{"compound": "BSG (Si₃₀B₈O₇₂, B:Si = 4:15)", "system": "reaction B-O + NH3 → B-NH2 + H-O of one molecule with one B-O bond, mean of representative bonds, n = 3", "method": "r2SCAN on r2SCAN+rVV10 geometries", "remark": "the same calculation in r2SCAN+rVV10 missed its lab check on reaction energies; the glass is a bond-switching model", "energy change on reaction, starting from the free gas and the gas-free glass (negative when favoured) [eV]": 0.42}
{"compound": "Cu (111), bare", "system": "reaction HexSH → SH* + C6H13* (HexSH = hexanethiol), 0.88 nm² supercell", "method": "r2SCAN+rVV10", "remark": "not checked against measurements", "final-state energy with products adsorbed, relative to reactants at infinite separation [eV]": -1.58}
{"compound": "reaction Ir(EtCp)(chd)* → Ir(cyclo[CH2CHCHCHCHCH])(EtCp)* + H* on Ir(211)", "system": "chd: 1,3-cyclohexadiene", "method": "optB88-vdW//rev-vdW-DF2", "remark": "this method puts whole depositions too far uphill", "reaction energy with each species adsorbed separately [eV]": -1.22}
{"compound": "reaction Ru(cod)(CO)* → Ru(cod)* + CO* on Ru(0001)", "system": "cod: 1,5-cyclooctadiene", "method": "r2SCAN+rVV10//rev-vdW-DF2", "remark": "this method puts whole depositions too far uphill", "reaction energy with each species adsorbed separately [eV]": 0.11}
{"compound": "the reaction MoI* → Mo* + I* on Mo(110) precovered with 14.3 Si per nm²", "system": "1.12 nm² cell", "method": "RPBE//rev-vdW-DF2", "remark": "this method puts whole depositions too far uphill; the surface itself rearranges; an adsorbed state may be short-lived", "reaction energy with each species adsorbed separately [eV]": 0.37}
{"compound": "Si₀.₅Ge₀.₅(100)(2×1) at 1 ML Cl coverage (one Cl on each dimer atom)", "system": "reaction Cl* + SiH4 → H* + SiH3Cl, 1.22 nm² supercell", "method": "ωB97M-V//r2SCAN+rVV10", "remark": "not checked against measurements; one random arrangement of the alloy", "final-state energy with products adsorbed, relative to reactants at infinite separation [eV]": -0.39, "ΔE_rxn (separated reactants → separated products) [eV]": -0.27}
{"compound": "the reaction CH4* → CH3* + H* on Si-terminated Mo5Si3(110)", "method": "rev-vdW-DF2", "remark": "not checked against measurements", "reaction energy with each species adsorbed separately [eV]": -0.29}
{"compound": "mono-H-terminated Si(100)-(2×1) (one H bonded to each dimer atom)", "system": "etch step (*Ge)2(*SiH)SiH + F2(g) → (*Ge)(*SiH)SiHF + *GeF (F2 breaking the Si-Ge back bond; Ge in place of two of the site's Si neighbours), 1.18 nm² surface cell", "method": "r2SCAN+rVV10", "remark": "not checked against measurements", "E(product) − E(separated reactants) [eV]": -6.27}
{"compound": "Sc₂O₃ (amorphous)", "system": "reaction Sc-O + H2O → Sc-OH + H-O of one molecule with one Sc-O bond, mean of representative bonds, n = 3", "method": "PBE0-D3(BJ) on r2SCAN+rVV10 geometries", "remark": "the same calculation in r2SCAN+rVV10 missed its lab check on reaction energies; a learned potential made the glass; the search is unsure in glasses with a metal; many such bonds gave no path; at some sites the attacked bond doesn't fully break", "energy change on reaction, starting from the free gas and the gas-free glass (negative when favoured) [eV]": 1.05}
{"compound": "otherwise H-covered Ge(001) with a (2×1) reconstruction", "system": "reaction GeH3* + H* → GeH2* + H2(g) (elimination from an adsorbed fragment; the group's H leaves with the other site's H) at neighbouring atoms of two dimers in one row (Ge-GeH3 and Ge-H), 2.56 nm² surface cell", "method": "r2SCAN+rVV10", "remark": "not checked against measurements", "reaction energy ΔEr to the isolated products [eV]": 0.91, "ΔEr to the adsorbed product state, prior to desorption [eV]": 2.22}
{"compound": "reaction Al(CH3CH(CH2)CH3)2(N(CH3)2)* → Al(CH3CH(CH2)CH3)(N(CH3)2)* + CH3CH(CH2)CH3* on Al/Sc-terminated Al3Sc(111)", "method": "RPBE//rev-vdW-DF2", "remark": "this method puts whole depositions too far uphill", "reaction energy with each species adsorbed separately [eV]": -0.29}
{"compound": "elementary step AlHCl₂* → AlCl₂* + H* at the Al/Ir-terminated (110) surface of IrAl", "method": "optB88-vdW//rev-vdW-DF2", "remark": "this method puts whole depositions too far uphill; a bond is so stretched that an adsorbate may be little more than its pieces", "reaction energy with each species adsorbed separately [eV]": 0.01}
{"compound": "decomposition of SiH₃N(CH₃)₂* to N(CH₃)₂* + SiH₃* on the Si-terminated (101̄1) facet of hexagonal-phase MoSi₂", "method": "rev-vdW-DF2", "remark": "not checked against measurements", "reaction energy with each species adsorbed separately [eV]": -0.91}
{"compound": "CH₃CHCH₂* → CH₂CHCH₂* + H* on Rh(211)", "method": "rev-vdW-DF2", "remark": "not checked against measurements", "reaction energy with each species adsorbed separately [eV]": -0.47}
{"compound": "a-SiO₂ with a surface OH coverage of 4.1 per nm²", "system": "reaction MoOF4 → MoOF3* + F* at a full inhibitor layer of (dimethylamino)trimethylsilane (bound by SiMe3(NMe2) + H* → SiC3H9* + C2H7N; 2.8 per nm²), less one molecule per cell,, 1.45 nm² supercell", "method": "HSE06-D3(BJ)//r2SCAN+rVV10", "remark": "not checked against measurements; one patch of a glass that a learned potential made; the slab has a lower form", "final-state energy with products adsorbed, relative to reactants at infinite separation [eV]": -0.74}
{"compound": "dissociation of SiClOC(CH₃)(CHC(CH₃)(O))* into acac* and SiCl* on Si-terminated IrSi(011) (b < a < c setting)", "system": "acac: acetylacetonate", "method": "r2SCAN+rVV10//rev-vdW-DF2", "remark": "not checked against measurements", "reaction energy with each species adsorbed separately [eV]": 0.80}